Compound  Symmetry  Theory  Result
monoclinic C3H14F2N2O13S2U2  P21  r2SCAN + SOC  hole-band spin splitting 18 meV; linear spin-splitting coefficient for holes 0.09 eV Å; energy separation of the spin-split conduction bands 15 meV; spin-splitting parameter α of the conduction band 0.10 eV Å
Tc2SeS3  P-1  r2SCAN + SOC  hole-band spin splitting 0.00 meV; linear spin-splitting coefficient for holes 0.00 eV Å; energy separation of the spin-split conduction bands 0.00 meV; spin-splitting parameter α of the conduction band 0.00 eV Å
rhombohedral Bi2 Hg1 K2 Rb2  R-3m  r2SCAN + SOC  hole-band spin splitting 0.00 meV; linear spin-splitting coefficient for holes 0.00 eV Å; energy separation of the spin-split conduction bands 0.00 meV; spin-splitting parameter α of the conduction band 0.00 eV Å
C30H28N2O4  P-1  r2SCAN + SOC  hole-band spin splitting 0.00 meV; linear spin-splitting coefficient for holes 0.00 eV Å; energy separation of the spin-split conduction bands 0.00 meV; spin-splitting parameter α of the conduction band 0.00 eV Å
NaLuCr2O8  I-4m2  r2SCAN + SOC  hole-band spin splitting 0.00 meV; energy separation of the spin-split conduction bands 0.00 meV
monoclinic Ag2 F6 Ga1 Li1  P21/c  r2SCAN + SOC  hole-band spin splitting 0.00 meV; linear spin-splitting coefficient for holes 0.00 eV Å; energy separation of the spin-split conduction bands 0.00 meV; spin-splitting parameter α of the conduction band 0.00 eV Å
tetragonal Li2 Ni1 Pb2 Pd1 Sc2  P-4m2  r2SCAN + SOC  hole-band spin splitting 18 meV; energy separation of the spin-split conduction bands 8 meV; spin-splitting parameter α of the conduction band 0.14 eV Å
triclinic Br2 Cl1 Ga2  P-1  r2SCAN + SOC  hole-band spin splitting 0.00 meV; linear spin-splitting coefficient for holes 0.00 eV Å; energy separation of the spin-split conduction bands 0.00 meV; spin-splitting parameter α of the conduction band 0.00 eV Å
orthorhombic Br3 O1 P1  Pnma  r2SCAN + SOC  hole-band spin splitting 0.00 meV; linear spin-splitting coefficient for holes 0.00 eV Å; energy separation of the spin-split conduction bands 0.00 meV; spin-splitting parameter α of the conduction band 0.00 eV Å
C9H8N2O2S  P21  r2SCAN + SOC  hole-band spin splitting 1 meV; energy separation of the spin-split conduction bands 0.00 meV
monoclinic Ba6 Na2 O15 Si4  P21/c  r2SCAN + SOC  hole-band spin splitting 0.00 meV; linear spin-splitting coefficient for holes 0.00 eV Å; energy separation of the spin-split conduction bands 0.00 meV; spin-splitting parameter α of the conduction band 0.00 eV Å
triclinic C26H18F8N4O8  P-1  r2SCAN + SOC  hole-band spin splitting 0.00 meV; linear spin-splitting coefficient for holes 0.00 eV Å; energy separation of the spin-split conduction bands 0.00 meV; spin-splitting parameter α of the conduction band 0.00 eV Å
orthorhombic B1 Mg2 O5 Sc1  Pbam  r2SCAN + SOC  hole-band spin splitting 0.00 meV; linear spin-splitting coefficient for holes 0.00 eV Å; energy separation of the spin-split conduction bands 0.00 meV; spin-splitting parameter α of the conduction band 0.00 eV Å
W3Te2Se4  P3m1  r2SCAN + SOC  hole-band spin splitting 420 meV; energy separation of the spin-split conduction bands 5 meV
triclinic C16H22O2  P-1  r2SCAN + SOC  hole-band spin splitting 0.00 meV; linear spin-splitting coefficient for holes 0.00 eV Å; energy separation of the spin-split conduction bands 0.00 meV; spin-splitting parameter α of the conduction band 0.00 eV Å
triclinic Au1 I7 Pb2  P-1  r2SCAN + SOC  hole-band spin splitting 0.00 meV; linear spin-splitting coefficient for holes 0.00 eV Å; energy separation of the spin-split conduction bands 0.00 meV; spin-splitting parameter α of the conduction band 0.00 eV Å
cubic Cs3 F1 O4 Te1  P-43m  r2SCAN + SOC  hole-band spin splitting 7 meV; energy separation of the spin-split conduction bands 0.00 meV
hexagonal Ag1 As2 Rb5  P63/mmc  r2SCAN + SOC  hole-band spin splitting 0.00 meV; linear spin-splitting coefficient for holes 0.00 eV Å; energy separation of the spin-split conduction bands 0.00 meV; spin-splitting parameter α of the conduction band 0.00 eV Å
B-type AlP3O9  P21/c  r2SCAN + SOC  hole-band spin splitting 0.00 meV; linear spin-splitting coefficient for holes 0.00 eV Å; energy separation of the spin-split conduction bands 0.00 meV; spin-splitting parameter α of the conduction band 0.00 eV Å
rhombohedral Au1 F6 Na1  R-3  r2SCAN + SOC  hole-band spin splitting 0.00 meV; linear spin-splitting coefficient for holes 0.00 eV Å; energy separation of the spin-split conduction bands 0.00 meV; spin-splitting parameter α of the conduction band 0.00 eV Å
monoclinic C4H10Cu2I2N2  C2/c  r2SCAN + SOC  hole-band spin splitting 0.00 meV; linear spin-splitting coefficient for holes 0.00 eV Å; energy separation of the spin-split conduction bands 0.00 meV; spin-splitting parameter α of the conduction band 0.00 eV Å
Na2TiSb2S6  C2/m  r2SCAN + SOC  hole-band spin splitting 0.00 meV; linear spin-splitting coefficient for holes 0.00 eV Å; energy separation of the spin-split conduction bands 0.00 meV; spin-splitting parameter α of the conduction band 0.00 eV Å
monoclinic Al1 Ba1 Br1 Cl4  C2/m  r2SCAN + SOC  hole-band spin splitting 0.00 meV; linear spin-splitting coefficient for holes 0.00 eV Å; energy separation of the spin-split conduction bands 0.00 meV; spin-splitting parameter α of the conduction band 0.00 eV Å
Rb3CoRh2S6  C2/m  r2SCAN + SOC  hole-band spin splitting 0.00 meV; linear spin-splitting coefficient for holes 0.00 eV Å; energy separation of the spin-split conduction bands 0.00 meV; spin-splitting parameter α of the conduction band 0.00 eV Å